1. monoclinic InLuK₂O₄ (P2/m): PBEsol (remark: without LO-TO splitting) maximum zone-center phonon frequency (no LO-TO splitting) 504 cm-1
2. Mn2InAl (P4/mmm), on the lattice of Mn2InGa: PET-OMat-S (machine-learned potential) (remark: without LO-TO splitting) maximum zone-center phonon frequency (no LO-TO splitting) 288 cm-1
3. orthorhombic SnAuSb₂ (Cmmm): LDA (remark: without LO-TO splitting) maximum zone-center phonon frequency (no LO-TO splitting) 149 cm-1
4. orthorhombic SnTiSe₄ (P222₁): PBEsol (remark: without LO-TO splitting) maximum zone-center phonon frequency (no LO-TO splitting) 356 cm-1